| crystal | system | method | remark | result |
|---|---|---|---|---|
| amorphous Si3N4 with 4.3 F and 4.3 NH per nm² | etch step (*N)2SiF2 + CHF3(g) → (*N)SiF3 + *N(CHF2) (CHF3 breaking the Si-N back bond; once the site has reacted with 1 HF), at the Si that starts bonded to F at 1.58, F at 1.58, N at 1.72 and N at 1.74 Å, whose 1.72 Å bond breaks, 1.16 nm² cell | r2SCAN+rVV10 | not checked against measurements; one patch of a glass that a learned potential made; one site of one small amorphous model; the surface is metastable, as it has a lower form | initial-state adsorption energy E_ad (negative for binding) -0.42 eV; ΔE_r for the best of the sites examined (separated reactants to product) -1.07 eV |
| perovskite SrTiO3 with 4 Ba for Sr in 8 formula units | one quasi-random cell, (001) film at 0% biaxial strain, space group Cc, pseudocubic axes a ≤ b, single domain at 0 K and fixed strain | DFT (PBEsol) | the same calculation in r2SCAN+rVV10 missed its lab check; for one orientation of the dopants; seems to include a switch that may be irreversible; the cell is polar, so this may be a frozen ferroelectric's response; omits the quantum motion that keeps real SrTiO3 non-polar | ΔD/(ε_0 ΔE) normal to the film between E = ±1 MV/cm 282; out-of-plane induced polarization at 1 MV/cm (stiffer sense) 6.68 μC/cm2; stored energy density at an out-of-plane field of 1 MV/cm in the stiffer direction 2.98 J/cm³ |
| fluorinated bixbyite Y2O3(111), with 3.1 F per nm² | reaction Y(acac)* + 2 F* → Y vacancy + YF2(acac)(g) at a top Y atom (originally bonded to 3 O and 3 F), 1.94 nm² cell | RPBE//r2SCAN+rVV10 | not checked against measurements; a state may be metastable | etch product desorption energy 4.47 eV |
| polar orthorhombic (Pca21) HfO2 with La on 12.5% of the cation sites and Ta on 12.5% of the cation sites | stress-free, one quasi-random Hf24La4Ta4O64 cell | r2SCAN+rVV10 | the polar phase is strongly distorted | average clamped static dielectric constant 31.5; ε_11^S (static, a = long axis) 21.2; static dielectric constant along b at fixed strain 31.5; clamped static relative permittivity along the polar axis c 41.9 |